First-principles data

crystal  space group  system  theory  result
Au3NbSe2Te2  No. 35  -  DFT-PBEsol  CBM effective mass 0.29 mₑ
Co3InN  Pm-3m  on the lattice of Co3PdN  PBEsol+DMFT  largest local d moment surviving at long times in the paramagnet 0.512 Bohr magnetons; maximum instantaneous local moment of a d shell 1.481 Bohr magnetons; quasiparticle mass enhancement 2.066